crystal & space group & system & method & remark & surface energy [J/m2] \\
\hline
trigonal NbTi$_{2}$SiC$_{4}$ & P3m1 & (11-20) surface, 8.1-Å-thick slab & PET-OMAD-S (machine-learned potential) & - & 1.94 \\
Ta4FeZn & P4/mcc & (101) surface, 5.8 Å film & DFT (PBEsol) & - & 2.79 \\
rhombohedral Rh$_{3}$Co$_{4}$ & R3m & (11-20) surface, 6.5-Å-thick slab & MACE-MPA-0 (machine-learned potential) & - & 2.24 \\
tetragonal Y$_{2}$Au$_{2}$Sn & P4$_{2}$/mnm & (100) surface, 11.7-Å-thick slab & PET-MAD-S 1.6 (machine-learned potential) & - & 1.29 \\
monoclinic CaNi$_{2}$In$_{2}$ & C2/m & (010) surface, 11.9-Å-thick slab & TM & doubtful: it includes the strain energy of another functional's geometry & 1.28 \\
monoclinic Al$_{5}$NAs$_{4}$ & Cm & (010) surface, 5.8-Å-thick slab & DFT (PBEsol) & - & 0.80 \\
FePt2 & I4/mmm & (001) surface, 22.6 Å film & DFT (LDA) & doubtful: it includes the strain energy of another functional's geometry & 2.25 \\
ZrNiGe & P63mc & (11-20) surface, 8.1 Å film & hybrid DFT (HSE06) & doubtful: it includes the strain energy of another functional's geometry & 2.25 \\
Ta2Mo & C2/m & (100) surface, 4.0 Å film & N12 & doubtful: it includes the strain energy of another functional's geometry & 3.23 \\
monoclinic SrSbS$_{2}$I & P2$_{1}$/m & (010) surface, 13.1-Å-thick slab & hybrid DFT (HSE06) & doubtful: it includes the strain energy of another functional's geometry & 0.21 \\
orthorhombic SrAu$_{2}$SnSe$_{4}$ & I222 & (010) surface, 11.8-Å-thick slab & DFT (PBEsol) & - & 0.31 \\
Hf2NbAl & Cmcm & (010) surface, 4.9 Å film & DFT (r2SCAN) & - & 2.14 \\
trigonal CaBi$_{2}$O$_{6}$ & P-31m & (11-20) surface, 8.3-Å-thick slab & hybrid DFT (HSE06) & - & 1.06 \\
orthorhombic strontium orthogermanate & Fddd & (010) surface, 5.2-Å-thick slab & optB86b-vdW & doubtful: it includes the strain energy of another functional's geometry & 0.75 \\
tetragonal PbSn$_{4}$S$_{5}$ & I4 & (100) surface, 4.6-Å-thick slab & HISS & doubtful: it includes the strain energy of another functional's geometry & 0.17 \\
Bi4SeTe5 & C2/m & (010) surface, 8.7 Å film & mBEEF & doubtful: it includes the strain energy of another functional's geometry & 0.20 \\
rhombohedral IrPt$_{3}$Ni$_{3}$ & R-3 & (10-11) surface, 11.0-Å-thick slab & DFT (r2SCAN) & - & 2.24 \\
tetragonal La$_{2}$Sb & P4/nmm & (100) surface, 9.2-Å-thick slab & r2SCAN+SOC & doubtful: it includes the strain energy of another functional's geometry & 0.85 \\
Hf2Ni2Zn3 & C2/m & (100) surface, 12.3 Å film & PET-OMat-S (machine-learned potential) & - & 1.81 \\
tetragonal ScTi$_{2}$Ga$_{4}$ & I4/mmm & (101) surface, 16.6-Å-thick slab & DFT (LDA) & doubtful: it includes the strain energy of another functional's geometry & 1.69 \\
tetragonal Na$_{2}$LiPSe$_{4}$ & I-4 & (100) surface, 14.2-Å-thick slab & r2SCAN+D3(BJ) & doubtful: it includes the strain energy of another functional's geometry & 0.34 \\
rhombohedral ordered Mg$_{0.25}$Zn$_{0.75}$Rh & R-3m & (11-20) surface, 10.6-Å-thick slab & hybrid DFT (HSE06) & doubtful: it includes the strain energy of another functional's geometry & 1.78 \\
rhombohedral yttrium(III) selenide & R-3c & (10-11) surface, 5.9-Å-thick slab & MS0 & doubtful: it includes the strain energy of another functional's geometry & 0.57 \\
tetragonal AgIn$_{5}$Sb & I4mm & (100) surface, 6.6-Å-thick slab & DFT (LDA) & doubtful: it includes the strain energy of another functional's geometry & 0.52 \\
monoclinic CoAgCu & C2/m & (100) surface, 11.9-Å-thick slab & HSEsol & doubtful: it includes the strain energy of another functional's geometry & 1.27 \\
trigonal Cd$_{2}$SnS$_{2}$Se & P3m1 & (11-20) surface, 7.9-Å-thick slab & r2SCAN+D3(BJ) & - & 0.56 \\
orthorhombic Co$_{2}$NiAgAl$_{4}$ & Cmmm & (100) surface, 12.1-Å-thick slab & DFT (r2SCAN) & - & 1.88 \\
orthorhombic W$_{2}$Si & Fddd & (010) surface, 4.2-Å-thick slab & N12 & doubtful: it includes the strain energy of another functional's geometry & 2.69 \\
orthorhombic CsAlSe$_{2}$ & Ama2 & (110) surface, 13.8-Å-thick slab & DFT (r2SCAN) & - & 0.44 \\
monoclinic Mg$_{2}$HfO$_{4}$ & C2/m & (110) surface, 12.6-Å-thick slab & DFT (PBEsol) & - & 1.47 \\
monoclinic ordered GaP$_{0.75}$Sb$_{0.25}$ & Cm & (010) surface, 5.9-Å-thick slab & r2SCAN+D3(BJ)+SOC & doubtful: it includes the strain energy of another functional's geometry & 0.92 \\
rhombohedral Au$_{2}$Cu$_{3}$InSn$_{6}$ & R-3 & (11-20) surface, 11.2-Å-thick slab & PET-OMat-S (machine-learned potential) & - & 0.49 \\